First-principles data

crystal	symmetry	system	functional	remark	result	observed
Sr2CN2ClBr	Cm	-	HSE	-	cell parameter a 9.782 angstrom; b lattice parameter 4.310 angstrom; lattice constant c 7.484 angstrom; cell angle beta (conventional cell) 97.26 °	-
bismuth vanadium oxide Bi4V2O11	P-1	neutral vanadium-on-bismuth antisite (site 2 of 2), 34 atoms/cell	PBEsol+DMFT	-	largest long-lived d-shell local moment in the paramagnetic state 1.935 μB; max. d-shell μ_inst 2.159 μB	-
SrZn intermetallic	-	(001) film, thickness of about 12 Å, with substitution of the outermost Zn by Hg	HSE	-	vacuum work function 2.79 eV	-
LaAuZn2Ge	I4mm	Ag substituting for Au, 1 in 5	r²SCAN	-	electronic DOS in a window of about ±0.4 eV centered on the Fermi energy 0.361 states/eV per atom	-
LuCuAs2	P4/nmm	(100) surface, 7.6 Å film	HSE03	doubtful: it includes the strain energy of another functional's geometry	specific surface energy 1.21 J/m^2	-
MnAl3 intermetallic	P4_2/mnm	-	MACE-MPA-0 (machine-learned potential)	-	formation enthalpy -0.23 eV per atom	MnAl3 (phase not stated): formation enthalpy = -15.3 kcal/mol (298 K)
SrPo (strontium polonide)	Fm-3m	(001)-oriented surface, 16.9-Å-thick slab	DFT-LDA	-	EA 3.27 eV	-
CsCl-type nickel monoaluminide	-	-	WC	-	electronic DOS in a window of about ±0.4 eV centered on the Fermi energy 0.440 states/eV per atom	-